First-principles data

| formula | theory | remark | result |
|---|---|---|---|
| the reaction CH3NC(CH2)O* + O* → CH3NC(CH)O* + OH* on Ru(10-11) | harmonic transition-state theory on rev-vdW-DF2 | this method missed its lab check on barriers | log10(k_f/s⁻¹) at 200 °C, per site at unit coverages -0.5; log10(k_f/s⁻¹) at 300 °C, per site at unit coverages 2.0; log10(k_f/s⁻¹) at 400 °C, per site at unit coverages 3.7; base-10 logarithm of the per-site reverse rate constant in s⁻¹ at 300 °C and unit coverages 5.4 |
| the reaction CH3C(O)2CC(CH2)O* → CH3C(O)O* + CH2C(C)O* on Mo(111) | harmonic transition-state theory on r2SCAN+rVV10//rev-vdW-DF2 | the same calculation in rev-vdW-DF2 missed its lab check on barriers | decadic logarithm of the forward rate coefficient in s⁻¹ at 200 °C 7.7; decadic logarithm of the forward rate coefficient in s⁻¹ at 300 °C 8.8; decadic logarithm of the forward rate coefficient in s⁻¹ at 400 °C 9.5; base-10 logarithm of the per-site reverse rate constant in s⁻¹ at 300 °C and unit coverages 1.3 |